{"compound": "Sr2Pt2InSi", "space_group": "P4mm", "method": "r²SCAN", "volume [Å³/atom]": 25.2}
{"compound": "B1 sodium bromide", "system": "under +2.25% shear between [110] and [001]", "method": "r²SCAN", "lowest optical phonon at the zone centre (negative if imaginary) [cm⁻¹]": 138.2}
{"compound": "TiRuCu4", "space_group": "F-43m", "method": "PET-MAD-S 1.6 (machine-learned potential)", "volume [Å³/atom]": 12.4}
{"compound": "Mg2PbS3", "space_group": "P-3m1, no. 164", "method": "LDA", "calculated band gap [eV]": 1.20}
{"compound": "LaGaAl", "space_group": "P63/mmc, no. 194", "method": "PET-OMat-S (machine-learned potential)", "volume [Å³/atom]": 24.6}
{"compound": "Tl4O4ClFI2", "space_group": "Fmm2, no. 42", "method": "r²SCAN+D3(BJ)", "volume [Å³/atom]": 22.7}
{"compound": "B4N2AsP", "space_group": "Pm, no. 6", "system": "4.5 GPa", "method": "HSE06", "remark": "without LO-TO splitting", "highest zone-center phonon [cm-1]": 1066}
{"compound": "YMn2O6", "space_group": "P-31m, no. 162", "method": "BEEF-vdW", "volume [Å³/atom]": 11.6}